First-principles data

| formula | symmetry | system | functional | remark | result |
|---|---|---|---|---|---|
| SiH3Cl adsorbed on Ni/Si-terminated NiSi(111) precovered with 1.9 dmap per nm² | - | 1.54 nm² cell, dmap: 1-dimethylamino-2-propoxide | optB88-vdW//rev-vdW-DF2 | the same calculation in rev-vdW-DF2 missed its lab check on clean surfaces; the layer has a lower arrangement that the search missed | adsorption energy ΔE_ads (exothermic negative) -0.70 eV |
| Fe on Zr's site in free-standing monolayer 1T-ZrS2 | - | - | dielectric-dependent range-separated hybrid r2SCAN | such values missed their lab check | ε(−/2−) − Ev 2.33 eV; Ec − ε(−/2−) 0.52 eV; absolute (-1/-2) transition level (vacuum level = 0) -5.17 eV; ε(+/−) − Ev 0.93 eV; Ec − ε(+/−) 1.92 eV; absolute (+1/-1) transition level (vacuum level = 0) -6.57 eV |
| Al3 Hf1 | I4/mmm, no. 139 | freestanding [100]-oriented nanowire, 0.47 nm in diameter,, Al3Ti-type (D022), 4 atoms per axial period, composition Al3Hf | r2SCAN | magnetic here, unlike the bulk, perhaps spuriously; functionals differ widely on its moments; another spin state competes | density of states at the Fermi level 0.438 states/(eV atom) |
| substitutional Zn on the Si site near the a-SiO2/a-InGaZnO4 interface, model 2 | - | 1.9 Å from interface 2 in a-SiO2, coordinated by 4 O | HSE06 | one site in one model; a metastable level; includes a wider rearrangement of the stack; not converged with the cell's size; this method missed its lab check | optical (vertical) transition level ε_opt(-1→-2) with respect to the valence band maximum of amorphous InGaZnO4 3.18 eV; Franck-Condon relaxation energy in charge state -2 after the vertical transition from -1 1.66 eV; optical (vertical) transition level ε_opt(-2→-1) with respect to the valence band maximum of amorphous InGaZnO4 0.43 eV; Franck-Condon relaxation energy in charge state -1 after the vertical transition from -2 1.09 eV; ΔQ (-1/-2) 4.2 amu^½ Å |